First-principles data

Task: estimate the SevenNet-0+D3(BJ) (machine-learned potential) result for the KGdTe2 (11-20) surface (R-3m, #166) (8.9 Å film).
Answer: specific surface energy 0.65 J/m2

Task: estimate the HSE06 result for the (001) surface of Na3Ca2BiO6 (Fddd) (5.0 Å film).
Answer: specific surface energy 1.01 J/m2

Task: estimate the PET-OMat-S (machine-learned potential) result for the (11-20) facet of RbNiBr3 (rubidium nickel tribromide) (P6_3/mmc, #194) (7.2 Å film) (remark: not the ground state).
Answer: specific surface energy 0.10 J/m2

Task: estimate the r²SCAN+SOC result for the V2GaC (10-10) surface (P6_3/mmc, #194) (7.5 Å film) (remark: doubtful: it includes the strain energy of another functional's geometry).
Answer: specific surface energy 3.09 J/m2

Task: estimate the AM05 result for the MnCo (10-10) surface (P-3m1, #164) (4.2 Å film) (remark: doubtful: it includes the strain energy of another functional's geometry).
Answer: specific surface energy 3.36 J/m2

Task: estimate the r2SCAN result for the KTlCl2 (11-20) surface (R3m, #160) (4.3 Å film).
Answer: specific surface energy 0.17 J/m2

Q: What does r²SCAN+SOC give for the (100) surface of In2AsSb (C2/m) (13.5 Å film) (remark: doubtful: it includes the strain energy of another functional's geometry)?
A: The specific surface energy is 0.61 J/m2.

Q: What does HSE06 give for the Ag4Cu (0 0 1) surface (C2/c, #15) (9.2 Å film) (remark: doubtful: it includes the strain energy of another functional's geometry)?
A: The specific surface energy is 0.82 J/m2.

Task: estimate the MS-PBEl result for the SrTaF7 (0 1 0) surface (P2_1/m, #11) (14.4 Å film) (remark: doubtful: it includes the strain energy of another functional's geometry).
Answer: specific surface energy 0.16 J/m2

Task: estimate the LDA result for the Ir2Cu3Al3 (11-20) surface (P3m1, #156) (10.4 Å film) (remark: doubtful: it includes the strain energy of another functional's geometry).
Answer: specific surface energy 2.05 J/m2

Task: estimate the SOGGA result for the (10-11) surface of Ba2N (R-3m) (10.1 Å film).
Answer: specific surface energy 0.30 J/m2

Task: estimate the HSE06 result for the TaPt2Ni (1 0 0) surface (Pmmn, #59) (11.0 Å film) (remark: doubtful: it includes the strain energy of another functional's geometry).
Answer: specific surface energy 2.19 J/m2

Q: What does PET-OMAD-S (machine-learned potential) give for the (110) surface of Hf3Ru2Pd (P4/mmm) (9.0 Å film)?
A: The specific surface energy is 1.84 J/m2.

Task: estimate the mBEEF result for the La4AgZn2Al (10-10) surface (R-3m, #166) (6.1 Å film) (remark: doubtful: it includes the strain energy of another functional's geometry).
Answer: specific surface energy 0.84 J/m2

Task: estimate the r²SCAN+D3(BJ)-ATM result for the (010) surface of KNaC2 (Pnma) (10.9 Å film).
Answer: specific surface energy 0.56 J/m2

Q: What does PBEsol give for the Rb4GaI5 (1 0 0) surface (I4, #79) (11.2 Å film)?
A: The specific surface energy is 0.11 J/m2.

Q: What does PBEsol give for the (10-10) surface of Sr3P2 (P-3m1) (13.2 Å film)?
A: The specific surface energy is 1.09 J/m2.

Task: estimate the optB88-vdW result for the (010) surface of B4P2AsSb (Cm) (8.4 Å film) (remark: doubtful: it includes the strain energy of another functional's geometry).
Answer: specific surface energy 1.57 J/m2

Task: estimate the SOGGA result for the (100) surface of YNbSi (P4/nmm) (5.9 Å film) (remark: doubtful: it includes the strain energy of another functional's geometry).
Answer: specific surface energy 2.09 J/m2

Task: estimate the MACE-MPA-0 (machine-learned potential) result for the (11-20) surface of CoPt3 (R-3m) (13.6 Å film).
Answer: specific surface energy 2.18 J/m2

Task: estimate the HSE06 result for the Sn6S2SeTe3 (0 1 0) surface (C2/m, #12) (19.3 Å film) (remark: doubtful: it includes the strain energy of another functional's geometry).
Answer: specific surface energy 0.22 J/m2

Task: estimate the PBEsol result for the IrNi5 (1 0 0) surface (C2/m, #12) (15.0 Å film).
Answer: specific surface energy 2.49 J/m2

Task: estimate the WC result for the (0 0 1) facet of PbPo (lead polonide) (Fm-3m, #225) (9.9 Å film) (remark: doubtful: it includes the strain energy of another functional's geometry).
Answer: specific surface energy 0.26 J/m2

Q: What does r2SCAN give for the (11-20) surface of MgZnIn (P-6m2) (11.6 Å film)?
A: The specific surface energy is 0.65 J/m2.